DFT results

1. diamond cubic Si (Fd-3m), Pt on Si's site next to Te on Si's site, charge 0, atom: Te with 1 Pt at 2.57 Å and 3 Si at 2.57 Å, part of the defect: HSE06 ΔSCF on r2SCAN geometries (remark: such values missed their lab check, which had only other elements; the ground state's spin is unsure; one k-point can split like atoms by about 0.3 eV) core-level Te 3d binding-energy shift (relative to Te on Si's site at charge +2) -1.12 eV